MACE-MPA-0 (machine-learned potential) gives HfS (I4$_{1}$md, No. 109) a structural energy difference relative to the P$\bar{6}$m2 form of 53.70 meV atom⁻¹.

hybrid DFT (HSE06) predicts that ZrSe (P6$_{3}$mc, No. 186) (remark: doubtful: it includes the strain energy of another functional's geometry) has a structural energy difference relative to the P$\bar{6}$m2 form of 625.7 meV atom⁻¹.